DFT results

| compound | space group | theory | formation energy [eV per atom] |
|---|---|---|---|
| tetragonal Pd4AgAl5 | P4/mmm, no. 123 | PET-OMat-S (machine-learned potential) | -0.71 |
| cubic Mg2Sc6C | Fm-3m, no. 225 | HSE06 | -0.27 |
| rhombohedral La2PdZnO6 | R-3, no. 148 | PBEsol | -2.25 |
| tetragonal KNaLi2Se2 | P4mm, no. 99 | PBEsol | -1.18 |